First-principles data

| Compound | Symmetry | System | Functional | Remark | Result |
|---|---|---|---|---|---|
| TiSi | Pnma | free-standing wire, 0.85 nm across and running along [010],, 14 atoms/cell, cell formula Ti₇Si₇ | r2SCAN | not checked against measurements; magnetic here, unlike the bulk, perhaps spuriously | energy per atom relative to the bulk crystal at 0 K 1.038 eV per atom; energy relative to bulk, normalised to the nominal surface area (T = 0 K) 2.40 J/m^2 |
| gaseous SiOFBr | - | name: bromofluorooxosilicon | r2SCAN-D4//ωB97X-D3(BJ) | not checked against measurements | vertical electron affinity 0.58 eV; adiabatic electron affinity EA_ad 1.92 eV; anion vertical detachment energy 3.08 eV |
| second intermediate in the aqueous oxidation of the Ge-Si bond of GeH(SiH3)(OH)-SiH3 (a cluster model of SiGe) by H2O2 | - | 3 further explicit waters, etchant at 1 mol/L, multistep oxidation; at this point: with the bond broken and nothing in its place | B3LYP-D4/C-PCM | - | germanium–silicon separation along the bond to the leaving group 4.395 angstrom |
| LaOs₂Si₂ | I4/mmm | orientation-averaged, single crystal, diffuse surface scattering (p = 0) | PBEsol + a Boltzmann size-effect model | not checked against measurements; its bulk resistivity comes from a calculation that missed its lab check | electrical resistivity at T = 295 K for a square cross-section interconnect line with 5 nm width 52.2 μΩ·cm; electrical resistivity at T = 295 K for a square cross-section interconnect line with 10 nm width 35.5 μΩ·cm; electrical resistivity at T = 295 K for a square cross-section interconnect line with 20 nm width 27.1 μΩ·cm; electrical resistivity at T = 295 K for a square cross-section interconnect line with 50 nm width 22.3 μΩ·cm |